## ordered InP0.5As0.5 (space group No. 115)
PET-OMAD-S (machine-learned potential) results
elastic stiffness c44: 37.66 GPa
ν (Hill average): 0.296
Vickers hardness (empirical model): 4.222 GPa
speed of sound (longitudinal, polycrystalline): 4.304 km s⁻¹
polycrystalline shear wave velocity: 2.319 km s⁻¹
elastic Debye temperature θ_D: 257.6 K

## chalcopyrite CuGaSe2 (space group I-42d)
DFT-PBEsol results
elastic stiffness c44: 40.93 GPa
ν (Hill average): 0.317
speed of sound (longitudinal, polycrystalline): 4.479 km s⁻¹
polycrystalline shear wave velocity: 2.320 km s⁻¹
elastic Debye temperature θ_D: 277.1 K
experimental value: Debye temperature = 262 K (chalcopyrite, calorimetric, 0 K value, low-temperature specific heat)

## LaCoMnSi2 (space group I-4m2)
SevenNet-0 (machine-learned potential) results
elastic stiffness c44: 47.50 GPa

## simple cubic germanium
DFT-PBE results
elastic stiffness c44: 11.43 GPa

## nickel magnesium titanium oxide NiMgTi2O6 (space group No. 146)
rigid-ion Morse (force field) results
elastic stiffness c44: 58.60 GPa
ν (Hill average): 0.294
speed of sound (longitudinal, polycrystalline): 7.983 km s⁻¹
polycrystalline shear wave velocity: 4.312 km s⁻¹
elastic Debye temperature θ_D: 654.8 K

## ordered Mg0.5Cd0.25Zn0.25O (space group No. 160)
SevenNet-l3i5 (machine-learned potential) results
elastic stiffness c44: 57.89 GPa
ν (Hill average): 0.308
speed of sound (longitudinal, polycrystalline): 6.509 km s⁻¹
polycrystalline shear wave velocity: 3.426 km s⁻¹
elastic Debye temperature θ_D: 517.2 K

## rock salt mercuric sulfide, fixed CdS cell
DFT-PBEsol results
elastic stiffness c44: 24.21 GPa
ν (Hill average): 0.383
speed of sound (longitudinal, polycrystalline): 3.713 km s⁻¹
polycrystalline shear wave velocity: 1.618 km s⁻¹
elastic Debye temperature θ_D: 201.8 K
experimental value: unstrained HgS (cinnabar, P3121): longitudinal speed of sound = 2.4 km/s, transverse speed of sound = 1.27 km/s; unstrained HgS (phase not stated): Debye temperature = 152 K (calorimetric, extrapolated to 0 K)

## ordered Zn2Ge0.5Si0.5O4 (space group No. 156)
rigid-ion Morse (force field) results
elastic stiffness c44: 58.05 GPa
ν (Hill average): 0.357
speed of sound (longitudinal, polycrystalline): 5.500 km s⁻¹
polycrystalline shear wave velocity: 2.597 km s⁻¹
elastic Debye temperature θ_D: 394.6 K

## ordered Sn0.5Ge0.5 (space group No. 156)
DFT-PBE results
elastic stiffness c44: 23.17 GPa
ν (Hill average): 0.266
Vickers hardness (empirical model): 3.750 GPa
speed of sound (longitudinal, polycrystalline): 3.835 km s⁻¹
polycrystalline shear wave velocity: 2.166 km s⁻¹
elastic Debye temperature θ_D: 230.8 K

## titanium bismuth iron oxide TiBiFe2O6 (space group No. 146)
SevenNet-0 (machine-learned potential) results
remark: not the ground state
elastic stiffness c44: 30.08 GPa

## ordered Cd0.5Hg0.5S (space group No. 115), fixed CdHgSe2 cell
DFT-PBE results
remark: doubtful
elastic stiffness c44: 19.69 GPa
ν (Hill average): 0.249
speed of sound (longitudinal, polycrystalline): 3.011 km s⁻¹
polycrystalline shear wave velocity: 1.741 km s⁻¹
elastic Debye temperature θ_D: 183.9 K

## ScMn6Sn3Si3 (space group P-6m2)
PET-OMat-S (machine-learned potential) results
elastic stiffness c44: 74.44 GPa